First-principles data

Crystal  System  Functional  Remark  Result
HfCl$_{4}$ on TiN(111) covered by a full layer of F at the positions the next N atoms would take  coverage 1.08 per nm², intact  r2SCAN+rVV10  an idealized termination; at best metastable, as a reacted form is lower in r2SCAN+rVV10  deformation energy of the surface 0.01 eV; deformation energy of the adsorbate 0.01 eV; interaction energy of the deformed adsorbate and surface -0.46 eV; nonlocal dispersion term of the adsorption energy -0.35 eV; zero-point energy change on adsorption 0.01 eV; highest harmonic wavenumber of the adsorbate 399 cm-1
CH$_{3}$F on am-SiO$_{2}$ with a surface OH concentration of 4.1×10¹⁴ cm⁻²  coverage 0.69 per nm², intact  r2SCAN+rVV10  one small patch, and a learned potential made the glass; the surface is metastable, as it has a lower form  deformation energy of the surface 0.11 eV; deformation energy of the adsorbate 0.01 eV; interaction energy of the deformed adsorbate and surface -0.65 eV; nonlocal dispersion term of the adsorption energy -0.13 eV; zero-point energy change on adsorption 0.03 eV; highest harmonic wavenumber of the adsorbate 3168 cm-1
Si(100)-(2×1) with one Cl on each dimer atom and adsorbed H$_{2}$Se  coverage 0.85 per nm², intact  r2SCAN+rVV10  -  deformation energy of the surface 0.00 eV; deformation energy of the adsorbate 0.00 eV; interaction energy of the deformed adsorbate and surface -0.17 eV; nonlocal dispersion term of the adsorption energy -0.10 eV; zero-point energy change on adsorption 0.03 eV; highest harmonic wavenumber of the adsorbate 2439 cm-1
atomic F adsorbed on amorphous Al2O3 with 7.2 F per nm²  coverage 0.90 per nm²  r2SCAN+rVV10  one small patch, and a learned potential made the glass; the surface is metastable, as it has a lower form; a bond of the surface opens  deformation energy of the surface 5.10 eV; interaction energy of the deformed adsorbate and surface -7.72 eV; nonlocal dispersion term of the adsorption energy -0.02 eV; zero-point energy change on adsorption 0.07 eV; highest harmonic wavenumber of the adsorbate 622 cm-1
Br$_{2}$-adsorbed hydroxylated m-HfO$_{2}$ ($\bar{1}$11) surface, 2.3 bridging and 2.3 terminal OH groups/nm²  coverage 0.76 per nm², intact  r2SCAN+rVV10  -  deformation energy of the surface 0.18 eV; deformation energy of the adsorbate 0.07 eV; interaction energy of the deformed adsorbate and surface -1.18 eV; nonlocal dispersion term of the adsorption energy -0.26 eV; zero-point energy change on adsorption 0.02 eV; highest harmonic wavenumber of the adsorbate 258 cm-1
aniline adsorbed on bare anatase TiO2(101)  coverage 0.86 per nm², intact  r2SCAN+rVV10  -  deformation energy of the surface 0.24 eV; deformation energy of the adsorbate 0.04 eV; interaction energy of the deformed adsorbate and surface -1.74 eV; nonlocal dispersion term of the adsorption energy -0.43 eV
hydroxylated rutile SnO$_{2}$(110) with 4.7 terminal OH and 4.7 bridging OH per nm², with AsH$_{3}$ adsorbed  coverage 0.78 per nm², intact  r2SCAN+rVV10  -  deformation energy of the surface 0.02 eV; deformation energy of the adsorbate 0.00 eV; interaction energy of the deformed adsorbate and surface -0.28 eV; nonlocal dispersion term of the adsorption energy -0.16 eV; zero-point energy change on adsorption 0.03 eV; highest harmonic wavenumber of the adsorbate 2218 cm-1
AlMe2Cl adsorbed on β-Si3N4(10-10) with 4.5 NH2 and 4.5 NH per nm²  coverage 0.76 per nm², intact  r2SCAN+rVV10  -  deformation energy of the surface 0.49 eV; deformation energy of the adsorbate 0.63 eV; interaction energy of the deformed adsorbate and surface -3.09 eV; nonlocal dispersion term of the adsorption energy -0.35 eV
AsMe3 adsorbed on bare Cu(111)  coverage 1.14 per nm², intact  r2SCAN+rVV10  -  deformation energy of the surface 0.03 eV; deformation energy of the adsorbate 0.07 eV; interaction energy of the deformed adsorbate and surface -1.56 eV; nonlocal dispersion term of the adsorption energy -0.45 eV
Si(nPr)(OMe)3 adsorbed on Ru(0001), with a full layer of H in fcc hollows  coverage 0.63 per nm², intact  r2SCAN+rVV10  -  deformation energy of the surface 0.01 eV; deformation energy of the adsorbate 0.07 eV; interaction energy of the deformed adsorbate and surface -0.92 eV; nonlocal dispersion term of the adsorption energy -0.68 eV